compound	symmetry	system	method	remark	²⁵Mg A-tensor eigenvalue closest to zero [MHz]	²⁵Mg HFC principal component Aii (middle in magnitude) [MHz]	²⁵Mg principal hyperfine coupling constant of largest magnitude [MHz]
monoclinic gallium oxide	-	complex of Mg at the Ga position and Sn at the Ga position (MgGa–SnGa), charge +1, spin 1/2, on the Ga site with 6 O at a mean 2.00 Å and the Ga site with 6 O at a mean 2.00 Å, about C1 symmetry, nucleus: Mg with 6 O at 1.98 to 2.12 Å, part of the defect, 2.12 Å from the atom with the most spin	HSE06	the isotropic part lacks core polarization	1.49	2.37	2.37
B1 magnesium oxide	-	complex of Al at the Mg position and a Mg vacancy defect (AlMg–VMg), charge 0, spin 1/2, about Cs symmetry, nucleus: Mg with 6 O at 2.03 to 2.15 Å, 2.15 Å from the atom with the most spin, mean of 2 alike	HSE06	HSE06, which gave the structure, may spread the hole too far; its structure isn't quite that of the measured centre; the isotropic part lacks core polarization	1.72	2.39	2.43
HfZrO4	Pc	Mg on Hf's site next to Y on Hf's site, polar orthorhombic phase, Hf and Zr in alternate (001) planes, charge 0, spin 1/2, about C1 symmetry, nucleus: Mg with 6 O at 1.98 to 2.32 Å, part of the defect, 3.04 Å from the atom with the most spin	HSE06	a lower, rearranged state exists; the isotropic part lacks core polarization	0.13	0.49	0.50
h-boron nitride	P63/mmc	complex of Mg at the B position and a N vacancy defect (MgB–VN), at the measured lattice, charge -1, spin 1/2, about Cs symmetry, nucleus: Mg with 3 N at 1.91 to 2.34 Å, part of the defect, 2.36 Å from the atom with the most spin	HSE06	the isotropic part lacks core polarization	-28.2	-28.4	-33.5